DFT results

According to vdW-DF2, Hf_{V} in A15 V₃Pt (Pm-3n, No. 223) (8.33% Hf) has a density of states within about 0.4 eV of the Fermi level of 1.313 states/eV per atom.
At the HSE06 level, neutral Gaᵢ in MgGa₁₂ (Im-3, No. 204) (26-atom cell) shows a density of states within about 0.4 eV of the Fermi level of 0.325 states/eV per atom.
At the r2SCAN+rVV10 level, Au_{Zn} in Ti₂CoZn (P4/mmm, No. 123) (1 in 8) shows a density of states within about 0.4 eV of the Fermi level of 0.792 states/eV per atom, a spin polarisation near the Fermi level of 36.98 %, a net spin moment of the cell of 7.391 μB and a largest spin moment on one atom of 1.547 μB.
According to HSEsol, Re_{Ti} in TiCu₂Al (Fm-3m, No. 225) (1 in 8) has a density of states within about 0.4 eV of the Fermi level of 0.354 states/eV per atom.
At the LDA level, Sr₆Hg₄Sn₃Ge (C2, No. 5) shows a density of states within about 0.4 eV of the Fermi level of 0.528 states/eV per atom.
At the r2SCAN level, Sb_{As} (site 3 of 3) in Ba₂Au₃CuAs₄ (C222, No. 21) (1 in 12) shows a density of states within about 0.4 eV of the Fermi level of 0.353 states/eV per atom.
According to r2SCAN+SOC, Au substituting for Ag in BaAg2Al (P63/mmc) (1 in 16) has a density of states within about 0.4 eV of the Fermi level of 0.509 states/eV per atom.
According to PBEsol, S substituting for C (site 3 of 3) in Ti8C4O3 (C2/m) (1 in 8) has a density of states within about 0.4 eV of the Fermi level of 0.454 states/eV per atom.
At the r2SCAN level, neutral Va_{Ti} in TiVWSi₆ (P2, No. 3) (36-atom cell) shows a density of states within about 0.4 eV of the Fermi level of 0.315 states/eV per atom.
At the HSE06 level, SrCa₃Zn (Cm, No. 8) shows a density of states within about 0.4 eV of the Fermi level of 0.858 states/eV per atom.
According to PBEsol+SOC, V2FeS4 (C2/m) has a density of states within about 0.4 eV of the Fermi level of 0.864 states/eV per atom, a largest spin moment on one atom of 2.530 μB and a largest orbital moment on one atom, in size of 0.079 μB.
According to HSE06, neutral Nᵢ in SrLaAuGe (F-43m, No. 216) (32-atom cell) has a density of states within about 0.4 eV of the Fermi level of 0.200 states/eV per atom.
According to BEEF-vdW, neutral Vac_{Nb} (next to 4 Mn and 10 Nb) in Nb₅Mn (P4/mmm, No. 123) (24-atom cell) has a density of states within about 0.4 eV of the Fermi level of 1.154 states/eV per atom.
According to HSE12s, neutral Vac_{Y} in Y₃MnAl₃Ge₂ (P-62m, No. 189) (27-atom cell) (remark: not the ground state) has a density of states within about 0.4 eV of the Fermi level of 0.351 states/eV per atom, a spin polarisation near the Fermi level of 1.30 % and a largest spin moment on one atom of 4.327 μB.
According to r2SCAN+SOC, MgSc₄In₃ (Pmma, No. 51) has a density of states within about 0.4 eV of the Fermi level of 0.735 states/eV per atom.
At the LDA level, Ca_{Zr} in WC-type zirconium monotelluride (25% Ca) shows a density of states within about 0.4 eV of the Fermi level of 0.736 states/eV per atom.
According to r2SCAN, Au₂Ag₄InSn₃ (Amm2, No. 38) has a density of states within about 0.4 eV of the Fermi level of 0.350 states/eV per atom.
At the PBEsol level, neutral Hf_{Zn} (site 3 of 4) in HfZr₂NbZn₈ (Cm, No. 8) (36-atom cell) shows a density of states within about 0.4 eV of the Fermi level of 0.847 states/eV per atom.
At the PBEsol level, Hf₃Co₂PtGe₃ (Amm2, No. 38) shows a density of states within about 0.4 eV of the Fermi level of 0.636 states/eV per atom.
At the vdW-DF-C09 level, rock-salt hafnium nitride (Fm-3m, No. 225) shows a density of states within about 0.4 eV of the Fermi level of 0.278 states/eV per atom.
At the PBEsol level, a (110)-oriented surface of La₃Pd (Cmcm, No. 63) (3.7 Å film) shows a density of states within about 0.4 eV of the Fermi level of 2.266 states/eV per atom.
At the PBEsol level, Mg₅Pt₆Al (Immm, No. 71) shows a density of states within about 0.4 eV of the Fermi level of 0.217 states/eV per atom, a shear modulus (Hill average) of 74.12 GPa, a Young's modulus (Hill average) of 190.5 GPa, a Poisson's ratio (Hill average) of 0.285, a longitudinal speed of sound in a polycrystal of 4.515 km/s and a transverse speed of sound in a polycrystal of 2.476 km/s.
At the BEEF-vdW level, neutral Vac_{Np} in Np₃Se₄ (I-43d, No. 220) (28-atom cell) shows a density of states within about 0.4 eV of the Fermi level of 1.698 states/eV per atom, a spin polarisation near the Fermi level of 99.79 %, a net spin moment of the cell of 45 μB and a largest spin moment on one atom of 4.000 μB.
According to OFR2, ZrO (C2/m) (remark: doubtful: the average over energy may be far from the value at the Fermi level itself, and can even change the other way) has a density of states within about 0.4 eV of the Fermi level of 0.329 states/eV per atom.